Calculated properties

α-Al₂O₃ [#167], pair made of a Mg-on-Al substitution and H in an interstitial position, +2 charge state, S = 1, near-C1 symmetry
functional: DD-PBE0 on HSE06 geometries
total spin population on the Al atoms: -0.04 electrons
total spin population on the H atoms: 0.00 electrons
total spin population on the Mg atoms: 0.00 electrons
total spin population on the O atoms: 2.04 electrons